DFT results

Pb2HfTiO6 (R3)
functional: MACE-MPA-0 (machine-learned potential)
remark: doubtful: it relaxed to a cell whose proportions differ from the given one's by over 8%
C44: 1.96 GPa
ν (Hill average): 0.263
longitudinal sound velocity vl (polycrystalline): 2.550 km/s
polycrystalline transverse sound velocity: 1.445 km/s
elastic Debye temperature θD: 181.1 K

SrCuGe2Si (I4mm)
functional: SevenNet-0 (machine-learned potential)
C44: 18.65 GPa
ν (Hill average): 0.386
longitudinal sound velocity vl (polycrystalline): 3.985 km/s
polycrystalline transverse sound velocity: 1.717 km/s
elastic Debye temperature θD: 214.2 K

Cd6S3Se2Te (R3m)
functional: PBEsol
C44: 13.12 GPa
ν (Hill average): 0.368
longitudinal sound velocity vl (polycrystalline): 3.712 km/s
polycrystalline transverse sound velocity: 1.696 km/s
elastic Debye temperature θD: 189.1 K

AuKI2 (P63/mmc)
functional: PET-MAD-S 1.6 (machine-learned potential)
remark: doubtful: it relaxed to a cell whose proportions differ from the given one's by over 8%
C44: 1.42 GPa
ν (Hill average): 0.385
longitudinal sound velocity vl (polycrystalline): 1.658 km/s
polycrystalline transverse sound velocity: 0.716 km/s
elastic Debye temperature θD: 64.25 K

Cu8Co (I4/mmm)
functional: PET-OMat-S (machine-learned potential)
C44: 82.36 GPa
ν (Hill average): 0.339
longitudinal sound velocity vl (polycrystalline): 4.927 km/s
polycrystalline transverse sound velocity: 2.430 km/s
elastic Debye temperature θD: 357.9 K

Hg4S3Te (P-4m2)
functional: PBEsol
C44: 15.23 GPa
ν (Hill average): 0.390
longitudinal sound velocity vl (polycrystalline): 3.044 km/s
polycrystalline transverse sound velocity: 1.295 km/s
elastic Debye temperature θD: 144.4 K

AlCoSi (F-43m)
functional: N12
C44: 57.84 GPa
ν (Hill average): 0.344
longitudinal sound velocity vl (polycrystalline): 7.108 km/s
polycrystalline transverse sound velocity: 3.464 km/s
elastic Debye temperature θD: 489.7 K

Sn2Rh (Fm-3m)
functional: PBEsol
C44: 32.07 GPa
isotropically averaged Drude plasma energy: 6.098 eV
mean ρ0 × λ over crystal directions: 11.96 10⁻¹⁶ Ω m²
ν (Hill average): 0.364
longitudinal sound velocity vl (polycrystalline): 4.229 km/s
polycrystalline transverse sound velocity: 1.954 km/s

Mg4RhNi (P4/mmm)
functional: PBEsol
C44: 60.81 GPa
isotropically averaged Drude plasma energy: 5.224 eV
intraband plasma energy for polarisation parallel to the basal plane: 4.973 eV
c-axis Drude plasma frequency: 5.692 eV
mean ρ0 × λ over crystal directions: 12.55 10⁻¹⁶ Ω m²
in-plane ρ0 × λ (⊥ c): 12.63 10⁻¹⁶ Ω m²

YInH6 (R-3m)
functional: PET-MAD-S 1.6 (machine-learned potential)
C44: 17.43 GPa
ν (Hill average): 0.267
longitudinal sound velocity vl (polycrystalline): 4.620 km/s
polycrystalline transverse sound velocity: 2.605 km/s
elastic Debye temperature θD: 407.6 K

ordered GeS0.2Se0.8 (I4/mmm)
functional: MACE-MPA-0 (machine-learned potential)
C44: 17.87 GPa
ν (Hill average): 0.276
longitudinal sound velocity vl (polycrystalline): 4.442 km/s
polycrystalline transverse sound velocity: 2.471 km/s
elastic Debye temperature θD: 291.3 K

LaRhSiN (P4/nmm)
functional: PET-OMat-S (machine-learned potential)
C44: 76.59 GPa
ν (Hill average): 0.289
longitudinal sound velocity vl (polycrystalline): 5.752 km/s
polycrystalline transverse sound velocity: 3.132 km/s
elastic Debye temperature θD: 407.8 K

Zr2InAlC (P4/mmm)
functional: PET-OMAD-S (machine-learned potential)
C44: 76.44 GPa
ν (Hill average): 0.286
longitudinal sound velocity vl (polycrystalline): 5.750 km/s
polycrystalline transverse sound velocity: 3.150 km/s
elastic Debye temperature θD: 407.2 K

ZnInYLa (F-43m)
functional: PBEsol+SOC
C44: 42.56 GPa
ν (Hill average): 0.297
longitudinal sound velocity vl (polycrystalline): 3.837 km/s
polycrystalline transverse sound velocity: 2.063 km/s
elastic Debye temperature θD: 231.9 K

GaAl2B2N5 (R3m)
functional: PET-OMat-S (machine-learned potential)
C44: 116.7 GPa
ν (Hill average): 0.283
empirically predicted hardness HV: 16.90 GPa
longitudinal sound velocity vl (polycrystalline): 9.656 km/s
polycrystalline transverse sound velocity: 5.308 km/s
elastic Debye temperature θD: 846.8 K

Al4InP4Sb (I-4)
functional: PET-MAD-S 1.6 (machine-learned potential)
C44: 50.94 GPa
frequency of the highest optical mode at Γ in the computed cell: 415.3 cm^-1
mixing energy relative to In5P4Sb and Al5P4Sb in the I-4 structure: 6.759 meV atom⁻¹
ν (Hill average): 0.263
empirically predicted hardness HV: 5.791 GPa
longitudinal sound velocity vl (polycrystalline): 5.950 km/s

PtTeO4 (I-4)
functional: PBEsol
C44: 15.41 GPa
ν (Hill average): 0.312
longitudinal sound velocity vl (polycrystalline): 2.834 km/s
polycrystalline transverse sound velocity: 1.482 km/s
elastic Debye temperature θD: 199.9 K

MgB2Se4 (I4/m)
functional: PET-OMat-S+D3(BJ) (machine-learned potential)
C44: 14.47 GPa
frequency of the highest optical mode at Γ in the computed cell: 696.3 cm^-1
ν (Hill average): 0.231
longitudinal sound velocity vl (polycrystalline): 3.764 km/s
polycrystalline transverse sound velocity: 2.227 km/s
elastic Debye temperature θD: 273.1 K

Rb2SBr4 (I4/mmm)
functional: PET-OMat-S (machine-learned potential)
C44: 3.97 GPa
ν (Hill average): 0.274
longitudinal sound velocity vl (polycrystalline): 2.169 km/s
polycrystalline transverse sound velocity: 1.210 km/s
elastic Debye temperature θD: 117.1 K

InAlPBi (P-4m2)
functional: r2SCAN
C44: 33.58 GPa
ν (Hill average): 0.288
longitudinal sound velocity vl (polycrystalline): 4.047 km/s
polycrystalline transverse sound velocity: 2.208 km/s
elastic Debye temperature θD: 240.0 K

TiNb2TaC3 (R3m)
functional: MACE-MPA-0 (machine-learned potential)
remark: doubtful: the cell is unstable against strain in DFT
C44: 5.48 GPa
ν (Hill average): 0.413

Rh3BaB2 (P6/mmm)
functional: SevenNet-0 (machine-learned potential)
C44: 54.73 GPa
ν (Hill average): 0.343
longitudinal sound velocity vl (polycrystalline): 5.050 km/s
polycrystalline transverse sound velocity: 2.467 km/s
elastic Debye temperature θD: 338.0 K

Mn4TiTa (F-43m)
functional: PBEsol
C44: 86.34 GPa
highest spin magnetic moment among all atomic sites: 0.526 μB
ν (Hill average): 0.354
longitudinal sound velocity vl (polycrystalline): 5.686 km/s
polycrystalline transverse sound velocity: 2.701 km/s
elastic Debye temperature θD: 390.1 K

Ga2Ni2LaMg (P-3m1)
functional: PET-OMat-S (machine-learned potential)
C44: 35.99 GPa
ν (Hill average): 0.304
longitudinal sound velocity vl (polycrystalline): 4.502 km/s
polycrystalline transverse sound velocity: 2.388 km/s
elastic Debye temperature θD: 301.6 K

RuTiAs (P-62m)
functional: PET-OMat-S (machine-learned potential)
C44: 60.73 GPa
ν (Hill average): 0.331
longitudinal sound velocity vl (polycrystalline): 5.868 km/s
polycrystalline transverse sound velocity: 2.950 km/s
elastic Debye temperature θD: 398.0 K

AgBSe2 (I-42d)
functional: SevenNet-l3i5 (machine-learned potential)
remark: doubtful: the cell is unstable against strain in DFT
C44: 18.63 GPa
ν (Hill average): 0.363
longitudinal sound velocity vl (polycrystalline): 3.910 km/s
polycrystalline transverse sound velocity: 1.812 km/s
elastic Debye temperature θD: 225.6 K

Li2SnI6 (R-3)
functional: PET-OMAD-S+D3(BJ) (machine-learned potential)
C44: 8.04 GPa
ν (Hill average): 0.281

MnCs2Cl5Br (I4mm)
functional: PBEsol
C44: 7.30 GPa
highest spin magnetic moment among all atomic sites: 2.804 μB
ν (Hill average): 0.266
longitudinal sound velocity vl (polycrystalline): 2.354 km/s
polycrystalline transverse sound velocity: 1.329 km/s
elastic Debye temperature θD: 142.5 K

ScZnCsF6 (P312)
functional: SevenNet-l3i5 (machine-learned potential)
C44: 9.09 GPa
ν (Hill average): 0.327
longitudinal sound velocity vl (polycrystalline): 3.590 km/s
polycrystalline transverse sound velocity: 1.822 km/s
elastic Debye temperature θD: 225.7 K

ZnHg2MgTe4 (P3m1)
functional: PBEsol
C44: 11.58 GPa
ν (Hill average): 0.348
longitudinal sound velocity vl (polycrystalline): 3.062 km/s
polycrystalline transverse sound velocity: 1.478 km/s
elastic Debye temperature θD: 154.9 K

CuWHf (P4/nmm)
functional: PET-MAD-S 1.6 (machine-learned potential)
C44: 78.31 GPa
ν (Hill average): 0.293
longitudinal sound velocity vl (polycrystalline): 4.259 km/s
polycrystalline transverse sound velocity: 2.306 km/s
elastic Debye temperature θD: 303.0 K

BaPtTe (I41md)
functional: PET-OMat-S (machine-learned potential)
C44: 18.77 GPa
ν (Hill average): 0.321
longitudinal sound velocity vl (polycrystalline): 3.189 km/s
polycrystalline transverse sound velocity: 1.637 km/s
elastic Debye temperature θD: 175.8 K